- AgTaWO6 (#163): r2SCAN theoretical Eg (direct) 2.11 eV, theoretical band gap with SOC 1.86 eV
- spinel CuCr2Se4: r2SCAN average Bader charge of Cu 0.50 e, average Bader charge of Cr 1.24 e, average Bader charge of Se -0.74 e
- ordered Mg1.5Zn0.5In (#123): r2SCAN bare intraband plasma frequency ħω_p 9.13 eV, unscreened plasma energy (minimum over polarisation directions) 8.74 eV, lowest bulk plasmon energy 11.55 eV, plasmonic figure of merit −ε′/ε″ at 633 nm 0.89, solar absorptance αs (opaque) 16 %, luminous transmittance of a 10 nm thick film 13 %
- ZrCo3Ge2 (#12): r2SCAN Ge 4p orbital occupancy per atom 3.1, EF-referenced center of mass of the occupied Ge 4p partial DOS -3.96 eV
- Sr2CuAl (#38): r2SCAN rigidity modulus 13.0 GPa, Young modulus 34.1 GPa, Poisson ratio (ν) 0.31, crystallographic density Dx 3.56 g/cm^3, B 29.8 GPa, universal elastic anisotropy index 0.76
- SrRhSb2 (#63): r2SCAN+rVV10 reflectivity at 450 nm 41 %, reflectivity at 550 nm 45 %, reflectivity at 633 nm 48 %, reflectivity at 650 nm 48 %
- C12H8O2 (P21/c): r2SCAN+rVV10 O-site Vzz -18.2 ×10²¹ V/m², O-site field-gradient asymmetry parameter 0.20, magnitude of e²qQ/h at the O site 11.2 MHz, highest zero-field quadrupole resonance frequency of the O nuclei 3.35 MHz
- Ca2HfPt7As3 (I-4m2): r2SCAN elastic stiffness constant C11 205 GPa, elastic stiffness constant C12 102 GPa, elastic stiffness constant C13 120 GPa, elastic stiffness constant C33 211 GPa, elastic stiffness constant C44 47.3 GPa, elastic stiffness constant C66 41.8 GPa
- Zr2Co3Ga (#194): r2SCAN Co–Co nearest-neighbor distance 2.38 Å, nearest-neighbour Co–Ga distance 2.55 Å, nearest-neighbour Zr–Co distance 2.89 Å
- Ba4Ag6F19 (I23): r2SCAN Ag-site Vzz 15.4 ×10²¹ V/m², Ag-site field-gradient asymmetry parameter 0.44, Ba-site Vzz -0.10 ×10²¹ V/m², Ba-site field-gradient asymmetry parameter 0.00, magnitude of e²qQ/h at the Ba site 0.576 MHz, highest zero-field quadrupole resonance frequency of the Ba nuclei 0.288 MHz
- CaPd3P (#41): r2SCAN average Bader charge of Ca 1.46 e, average Bader charge of Pd -0.40 e, average Bader charge of P -0.27 e
- Ti2MnCo (#123): r2SCAN Re(ε) at 633 nm 18, optical dielectric constant (imaginary part, 633 nm) 36